First-principles data

Calculations on NbGe2 (niobium digermanide) [P6_422, hexagonal] with DFT (r2SCAN) yield an electric field gradient V_zz at Nb of 1.73 ×10²¹ V/m², a Nb quadrupolar asymmetry parameter η_Q of 0.20, a Nb quadrupolar coupling constant C_Q (absolute value) of 13.4 MHz, a highest pure quadrupole resonance frequency of niobium of 2.22 MHz, an electric field gradient V_zz at Ge of -8.79 ×10²¹ V/m² and a Ge quadrupolar asymmetry parameter η_Q of 0.66. With DFT (r2SCAN), we obtain for FeMn3Na3S8 [R-3m, rhombohedral] a nearest-neighbour bond length d(Mn–S) of 2.40 Å, a nearest-neighbour bond length d(Fe–S) of 2.45 Å and a nearest-neighbour bond length d(Na–S) of 2.80 Å. With DFT (r2SCAN), we obtain for Ca5Ga2Ge5 [C2/m] a mean imaginary dielectric constant ε₂ due to interband transitions at wavelengths of 800 to 2500 nm of 23. Calculations on Sn4Au3MgLa2 [P-4m2, tetragonal] with DFT (r2SCAN) yield a reflectance at 450 nm of 53 %, a reflectance at 550 nm of 54 %, a reflectance at 633 nm of 54 % and a reflectance at 650 nm of 54 %.